Simulation summary

compound	space group	system	functional	remark	result
Sr$_{4}$Mg$_{3}$Al	P4/mmm	neutral strontium-on-magnesium antisite (8-fold site), vs. pure elements, 32 atoms/cell	r2SCAN+SOC	doubtful: it includes the strain energy of another functional's geometry	defect formation energy 0.6 eV
WAlO$_{4}$	Cmmm	-	DFT-LDA	-	electronic density of states near the Fermi level (within about 0.4 eV) 0.203 states/eV per atom
OsO$_{2}$Cl$_{2}$	I4/mmm	sheet, thickness of 3 layers	r2SCAN+D3(BJ)-ATM	doubtful	cleavage energy 0.3 J/m^2
PtCuAl$_{6}$	Pmmm	platinum-site gold, x_Au = 16.7%	HSE06 hybrid DFT	-	electronic density of states near the Fermi level (within about 0.4 eV) 0.286 states/eV per atom
U$_{2}$Pt$_{2}$In	P4$_{2}$/mnm	(100) slab, film 11.1 angstroms in thickness	r2SCAN meta-GGA	doubtful: the cells may differ in a second way, such as a distortion that only some of them made, so their differences needn't come from the stated change	workfunction 3.2 eV
Ag$_{4}$ZnIn$_{2}$	C2/m	-	r2SCAN+SOC	doubtful: it includes the strain energy of another functional's geometry	formation enthalpy 0.0 eV per atom
alpha-AgGaO$_{2}$	-	gallium-site gold, on 1 of 7 sublattice sites	HSE06 hybrid DFT	doubtful: it includes the strain energy of another functional's geometry	energy of substitution 6.6 eV
MnCo$_{2}$Al$_{4}$	R$\bar{3}$m	manganese-site hafnium, on 1 of 6 sublattice sites	r2SCAN meta-GGA	-	lattice parameter along the a axis 4.098 angstrom; c-axis lattice parameter 19.48 angstrom; average distance from the impurity site to the 14 nearest atoms 2.734 angstrom; change in cell volume per atom 1.970 %